Within r2SCAN+rVV10, MgSbF$_{5}$ (P2$_{1}$/c) is found to have a density of 4.27 g/cm3, an energy above the convex hull of competing phases of 38 meV per atom and an E$_{coh}$ of 4.35 eV per atom. Within r2SCAN+U+rVV10, PdV$_{2}$O$_{6}$ (P4$_{2}$/mnm) is found to have a density of 5.60 g/cm3 and an energy above the convex hull of competing phases of 58 meV per atom. Within r2SCAN, Ca$_{5}$Mg (P$\bar{6}$2m) is found to have a density of 1.59 g/cm3, an energy above the convex hull of competing phases of 39 meV per atom, an E$_{coh}$ of 2.01 eV per atom and a DOS at E$_{F}$ of 0.55 per eV per atom. Within r2SCAN+rVV10, PrCrThN$_{3}$ (Imm2) is found to have a density of 8.89 g/cm3, an energy above the convex hull of competing phases of 4 meV per atom and a DOS at E$_{F}$ of 0.11 per eV per atom. Within r2SCAN, K$_{2}$Nb$_{5}$O$_{9}$ (P4/mmm) is found to have a density of 5.52 g/cm3, an energy above the convex hull of competing phases of 12 meV per atom, an E$_{coh}$ of 6.28 eV per atom and a DOS at E$_{F}$ of 0.23 per eV per atom. CsAgTe (Pmma) was studied in r2SCAN+rVV10, where its density equals 5.16 g/cm3, its energy above the convex hull of competing phases equals 43 meV per atom and its E$_{coh}$ equals 2.88 eV per atom. CsLuCdTe$_{3}$ (Cmcm) was studied in r2SCAN, where its density equals 5.92 g/cm3, its energy above the convex hull of competing phases equals -9 meV per atom and its E$_{coh}$ equals 3.40 eV per atom. As measured, CsLuCdTe3 (Cmcm) has a density of 6.106 g/cm³ (orthorhombic, X-ray density). Rb2Te5 (C2/m) was studied in r2SCAN+rVV10, where its density equals 4.91 g/cm3, its energy above the convex hull of competing phases equals -21 meV per atom and its E$_{coh}$ equals 2.65 eV per atom. Within r2SCAN, V$_{2}$O$_{3}$(SeO$_{4}$)$_{2}$ (C2/c) is found to have a density of 3.70 g/cm3, an energy above the convex hull of competing phases of 28 meV per atom and an E$_{coh}$ of 4.47 eV per atom. CsTaWO6 (Imma) was studied in r2SCAN, where its density equals 7.03 g/cm3, its energy above the convex hull of competing phases equals 7 meV per atom and its E$_{coh}$ equals 6.46 eV per atom. Within r2SCAN, AgZn$_{2}$O(BO$_{3}$) (P2$_{1}$/c) is found to have a density of 4.71 g/cm3, an energy above the convex hull of competing phases of 74 meV per atom and an E$_{coh}$ of 4.49 eV per atom. Tb$_{2}$SnTe (I4$_{1}$/amd) was studied in r2SCAN, where its density equals 7.79 g/cm3, its energy above the convex hull of competing phases equals -9 meV per atom and its DOS at E$_{F}$ equals 0.15 per eV per atom. CdAlSbS (R3m) was studied in r2SCAN, where its density equals 4.46 g/cm3, its energy above the convex hull of competing phases equals 19 meV per atom and its E$_{coh}$ equals 3.12 eV per atom. Within r2SCAN, Pd$_{13}$Ga$_{2}$ (C2/m) is found to have a density of 11.43 g/cm3, an energy above the convex hull of competing phases of 17 meV per atom, an E$_{coh}$ of 4.20 eV per atom and a DOS at E$_{F}$ of 1.19 per eV per atom. Cr$_{11}$Si$_{24}$As (F222) was studied in r2SCANh, where its density equals 5.17 g/cm3 and its energy above the convex hull of competing phases equals 216 meV per atom. MnAu$_{3}$(IO$_{3}$)$_{6}$ (P$\bar{1}$) was studied in r2SCAN, where its density equals 6.25 g/cm3, its energy above the convex hull of competing phases equals 87 meV per atom and its E$_{coh}$ equals 2.88 eV per atom. AgBiO$_{2}$ (P2$_{1}$/m) was studied in r2SCAN+D4, where its density equals 8.26 g/cm3 and its energy above the convex hull of competing phases equals 23 meV per atom. Within r2SCAN, Mn2CoAl2B2 (Cmmm) is found to have a density of 5.72 g/cm3, an energy above the convex hull of competing phases of 18 meV per atom, an E$_{coh}$ of 4.82 eV per atom and a DOS at E$_{F}$ of 0.37 per eV per atom. Ga$_{2}$GeS (I$\bar{4}$2d) was studied in r2SCAN+rVV10, where its density equals 4.65 g/cm3, its energy above the convex hull of competing phases equals 15 meV per atom and its E$_{coh}$ equals 3.67 eV per atom. Within r2SCAN, Ba(BF$_{4}$)F (Pmn2$_{1}$) is found to have a density of 4.25 g/cm3, an energy above the convex hull of competing phases of -5 meV per atom and an E$_{coh}$ of 5.46 eV per atom. Cu$_{8}$Ti$_{15}$RuO$_{40}$ (P1) was studied in HSE06, where its density equals 4.83 g/cm3 and its energy above the convex hull of competing phases equals 65 meV per atom. orthorhombic copper zinc germanium sulfide was studied in r2SCAN+rVV10, where its density equals 4.46 g/cm3, its energy above the convex hull of competing phases equals 6 meV per atom and its E$_{coh}$ equals 3.85 eV per atom. As measured, it has a density of 4.37 g/cm³ (orthorhombic). NiAuIn$_{2}$ (P$\bar{3}$m1) was studied in r2SCAN, where its density equals 10.24 g/cm3, its energy above the convex hull of competing phases equals 31 meV per atom, its E$_{coh}$ equals 3.44 eV per atom and its DOS at E$_{F}$ equals 0.40 per eV per atom. Hf$_{36}$RuSn$_{18}$P$_{17}$ (P$\bar{3}$m1) (no spin) was studied in r2SCAN, where its density equals 10.28 g/cm3, its E$_{coh}$ equals 5.73 eV per atom and its DOS at E$_{F}$ equals 0.588 per eV per atom.